- Ta5Ru6Sb (Immm): r2SCAN meta-GGA bare plasma frequency ωpl 3.27 eV, Fermi-surface rms average of vF 3.25 ×10⁵ m/s, electrical resistivity times electron MFP 16.0 ×10⁻¹⁶ Ω m², lowest plasma frequency ωp 2.29 eV, ħω_p (max) 4.30 eV, electrical resistivity times electron mean free path (ρ·λ) for transport along the best axis 9.97 ×10⁻¹⁶ Ω m²
- Fe4Pt5Ag (P4/mmm): r2SCAN meta-GGA bare plasma frequency ωpl 6.45 eV, Fermi-surface rms average of vF 6.01 ×10⁵ m/s, electrical resistivity times electron MFP 8.62 ×10⁻¹⁶ Ω m², lowest plasma frequency ωp 5.18 eV, ħω_p (max) 7.00 eV, electrical resistivity times electron mean free path (ρ·λ) for transport along the best axis 6.89 ×10⁻¹⁶ Ω m²
- Ni12Al3Sn (P4/mmm): r2SCAN meta-GGA bare plasma frequency ωpl 3.32 eV, Fermi-surface rms average of vF 3.01 ×10⁵ m/s, electrical resistivity times electron MFP 16.6 ×10⁻¹⁶ Ω m², lowest plasma frequency ωp 2.94 eV, ħω_p (max) 3.49 eV, electrical resistivity times electron mean free path (ρ·λ) for transport along the best axis 14.8 ×10⁻¹⁶ Ω m²
- Ta4CoNi (P4/mcc): r2SCAN meta-GGA bare plasma frequency ωpl 3.35 eV, Fermi-surface rms average of vF 2.56 ×10⁵ m/s, electrical resistivity times electron MFP 12.5 ×10⁻¹⁶ Ω m², lowest plasma frequency ωp 3.19 eV, ħω_p (max) 3.66 eV, electrical resistivity times electron mean free path (ρ·λ) for transport along the best axis 10.5 ×10⁻¹⁶ Ω m²
- La3Co4Si4 (Immm): r2SCAN meta-GGA bare plasma frequency ωpl 2.28 eV, Fermi-surface rms average of vF 2.32 ×10⁵ m/s, electrical resistivity times electron MFP 24.0 ×10⁻¹⁶ Ω m², lowest plasma frequency ωp 0.85 eV, ħω_p (max) 2.77 eV, electrical resistivity times electron mean free path (ρ·λ) for transport along the best axis 16.6 ×10⁻¹⁶ Ω m²
- NbRu2Pt (P4/mmm): r2SCAN meta-GGA bare plasma frequency ωpl 6.07 eV, Fermi-surface rms average of vF 5.54 ×10⁵ m/s, electrical resistivity times electron MFP 8.10 ×10⁻¹⁶ Ω m², lowest plasma frequency ωp 5.53 eV, ħω_p (max) 6.33 eV, electrical resistivity times electron mean free path (ρ·λ) for transport along the best axis 7.56 ×10⁻¹⁶ Ω m²
- ZrRh4Zn2Si (P4/mmm): r2SCAN meta-GGA bare plasma frequency ωpl 3.35 eV, Fermi-surface rms average of vF 5.62 ×10⁵ m/s, electrical resistivity times electron MFP 26.6 ×10⁻¹⁶ Ω m², lowest plasma frequency ωp 2.97 eV, ħω_p (max) 4.02 eV, electrical resistivity times electron mean free path (ρ·λ) for transport along the best axis 16.5 ×10⁻¹⁶ Ω m²
- BaAu4In2Al (R-3m): r2SCAN meta-GGA bare plasma frequency ωpl 5.26 eV, Fermi-surface rms average of vF 9.16 ×10⁵ m/s, electrical resistivity times electron MFP 17.2 ×10⁻¹⁶ Ω m², lowest plasma frequency ωp 2.30 eV, ħω_p (max) 6.24 eV, electrical resistivity times electron mean free path (ρ·λ) for transport along the best axis 12.7 ×10⁻¹⁶ Ω m²
- Y3Rh5B2 (P4/mbm): r2SCAN meta-GGA bare plasma frequency ωpl 4.10 eV, Fermi-surface rms average of vF 5.42 ×10⁵ m/s, electrical resistivity times electron MFP 16.7 ×10⁻¹⁶ Ω m², lowest plasma frequency ωp 3.39 eV, ħω_p (max) 5.23 eV, electrical resistivity times electron mean free path (ρ·λ) for transport along the best axis 10.5 ×10⁻¹⁶ Ω m²
- VW5Cr4 (P4/mmm): r2SCAN meta-GGA bare plasma frequency ωpl 4.75 eV, Fermi-surface rms average of vF 4.80 ×10⁵ m/s, electrical resistivity times electron MFP 11.6 ×10⁻¹⁶ Ω m², lowest plasma frequency ωp 4.23 eV, ħω_p (max) 4.99 eV, electrical resistivity times electron mean free path (ρ·λ) for transport along the best axis 10.8 ×10⁻¹⁶ Ω m²
- La2Pd12Si7 (P-3): r2SCAN meta-GGA bare plasma frequency ωpl 2.46 eV, Fermi-surface rms average of vF 3.29 ×10⁵ m/s, electrical resistivity times electron MFP 28.6 ×10⁻¹⁶ Ω m², lowest plasma frequency ωp 2.22 eV, ħω_p (max) 2.88 eV, electrical resistivity times electron mean free path (ρ·λ) for transport along the best axis 22.1 ×10⁻¹⁶ Ω m²
- La2NiRh3Si4 (P-4m2): r2SCAN meta-GGA bare plasma frequency ωpl 3.83 eV, Fermi-surface rms average of vF 3.81 ×10⁵ m/s, electrical resistivity times electron MFP 14.2 ×10⁻¹⁶ Ω m², lowest plasma frequency ωp 1.97 eV, ħω_p (max) 4.48 eV, electrical resistivity times electron mean free path (ρ·λ) for transport along the best axis 10.5 ×10⁻¹⁶ Ω m²